DFT results

double perovskite Sc<sub>2</sub>MnNiO<sub>6</sub> was studied in N12, where its largest atomic spin magnetic moment equals 2.712 μ_B.
carbon ditelluride in Cmce (at 1.5 GPa) was studied in r2SCAN+D3(BJ) (remark: doubtful: the gap is so narrow that the bands may be crossed or inverted), where its computed lowest direct bandgap equals 0.503 eV.